Simulation summary

CrB-type ThIr by GGA-PBE → ΔE$_{f}$ -1.00 eV/atom
Ca$_{2}$Cu$_{10}$H [Amm2] by r²SCAN → ΔE$_{f}$ -0.10 eV/atom
ThP$_{2}$ [Pnma] by r²SCAN+rVV10 → ΔE$_{f}$ -1.25 eV/atom
YCuSe$_{2}$ [P2/m] by r²SCAN+rVV10 → ΔE$_{f}$ -1.42 eV/atom